crystal, space group, theory, V/N [A^3/atom]
Ca3Al2GaSi2TaO14, C2, DFT (PBEsol), 12
ZrSi5N8, F-43m, PBE0, 9
cubic Ti2MoRu, Fm-3m, DFT (PBEsol), 15
Ca2Mg2AsTe2Cl, Imm2, PET-MAD-S 1.6 (machine-learned potential), 27